Cd4Se3Te in Cm (+2.4% biaxial strain in the (100) plane, other dimensions held) was studied in GGA-PBEsol (remark: doubtful: the gap is so narrow that the bands may be inverted), where its hole eff. mass (directional harmonic avg.) equals 0.123 m0. C2N2Te4 in P21/c was studied in optB86b-vdW, where its hole eff. mass (directional harmonic avg.) equals 0.718 m0. Within r²SCAN, CdHgMgS4Zn in Pmm2 is found to have a hole eff. mass (directional harmonic avg.) of 0.469 m0, a G_VRH of 20.36 GPa, an E_Hill of 55.22 GPa, a VRH Poisson's ratio of 0.356 and a longitudinal sound velocity v_l (polycrystalline) of 4.390 km s⁻¹. CO2 (carbon dioxide) in P42/mnm (pressurized to 0.5 GPa) was studied in PBEsol+D3 (remark: doubtful), where its hole eff. mass (directional harmonic avg.) equals 3.116 m0. B4N5Sc in I-4 was studied in MS-PBEl, where its hole eff. mass (directional harmonic avg.) equals 1.580 m0. Ge2Rb2Se5 in P21/c was studied in HSE (remark: doubtful), where its hole eff. mass (directional harmonic avg.) equals 6.042 m0. Within GGA-PBEsol, zinc-blende BeS in F-43m (+0.75% biaxial strain in the (111) plane) is found to have a hole eff. mass (directional harmonic avg.) of 0.476 m0, an energy relative to the unstrained structure of 1.097 meV per atom and a mean in-plane stress (negative in compression) of 1.688 GPa. Li7NbO6 in R3 (-1% biaxial strain in the (11-20) plane) was studied in DFT-LDA (remark: doubtful: the differences between the cells may be largely numerical noise or rounding), where its hole eff. mass (directional harmonic avg.) equals 1.166 m0. Within HSE, CdHfO3 (cadmium hafnate) in R-3 (remark: doubtful) is found to have a hole eff. mass (directional harmonic avg.) of 1.811 m0. Within GGA-PBEsol, the magnesium cadmium zinc oxide Mg2Cd3ZnO6 in P2/m ([010] axis strained by -1.5%, remaining dimensions unchanged) (remark: doubtful: the gap is so narrow that the bands may be inverted) is found to have a hole eff. mass (directional harmonic avg.) of 0.751 m0. Cd5OTe4 in I-4m2 (pressurized to 1.5 GPa) was studied in GGA-PBEsol, where its hole eff. mass (directional harmonic avg.) equals 0.657 m0. C4H3F2N in Pbca (at 1 GPa) was studied in rVV10, where its hole eff. mass (directional harmonic avg.) equals 2.387 m0. Within GGA-PBEsol, the cadmium mercury zinc telluride CdHgZn6Te8 in Cm (+1.5% [010] uniaxial strain) is found to have a hole eff. mass (directional harmonic avg.) of 0.193 m0, an energy relative to the unstrained structure of 1.031 meV per atom and a uniaxial tensile stress (negative in compression) of 0.792 GPa. Within r2SCAN+D3(BJ), Xe (xenon) in Im-3m (remark: doubtful) is found to have a hole eff. mass (directional harmonic avg.) of 1.600 m0. Within MS0, GeS2 (germanium(IV) sulfide) in I-42d is found to have a hole eff. mass (directional harmonic avg.) of 0.741 m0. Within r²SCAN, PbCl2-type cadmium(II) fluoride (under biaxial strain of +3% in the (010) plane, other dimensions fixed) is found to have a hole eff. mass (directional harmonic avg.) of 5.633 m0, an energy relative to the unstrained structure of 12.81 meV per atom and a mean in-plane stress (negative in compression) of 5.827 GPa. ilmenite-type zinc metagermanate (under +0.75% shear between [0001] and [1-100]) was studied in HSE (remark: doubtful), where its hole eff. mass (directional harmonic avg.) equals 2.067 m0. Within WC, half-Heusler NbIrGe in F-43m (remark: doubtful) is found to have a hole eff. mass (directional harmonic avg.) of 0.615 m0. the hafnium titanium sulfide HfTi2S6 in C2/m (in the unit cell of HfZr2S6) was studied in GLLB-SC, where its hole eff. mass (directional harmonic avg.) equals 0.902 m0. Within r²SCAN, MgCdZn2O4 in P3m1 is found to have a hole eff. mass (directional harmonic avg.) of 0.878 m0. CdB2O4 (cadmium metaborate) in I4/m (-2.4% [001] uniaxial strain) was studied in DFT-LDA, where its hole eff. mass (directional harmonic avg.) equals 1.408 m0, its energy relative to the unstrained structure equals 7.536 meV per atom and its uniaxial tensile stress (negative in compression) equals -10.70 GPa. Within BLYP, Mg4SSe4Zn in P1 (-2% [001] uniaxial strain) is found to have a hole eff. mass (directional harmonic avg.) of 0.554 m0. beta-Li3TaO4 in C2/c (+2% uniaxial strain along [001]) was studied in r²SCAN (remark: doubtful), where its hole eff. mass (directional harmonic avg.) equals 2.087 m0. Within DFT-LDA, Al6SSe5 in P3m1 (-3% isotropic strain within the (0001) plane) is found to have a hole eff. mass (directional harmonic avg.) of 0.674 m0.